compound  theory  remark  barrier to pass through the sheet from its physisorption well [eV]
one H2 molecule on free-standing pristine monolayer 1H-MoS2  RPBE-D3(0) on r2SCAN+rVV10 geometries  r2SCAN+rVV10 missed its lab check on the few such cases measured; assumes that the spin changes freely; the gas bonds to the opening on its way, and may stay there; the molecule splits and forms again on the way; partly strain, at r2SCAN+rVV10's lattice constant  4.39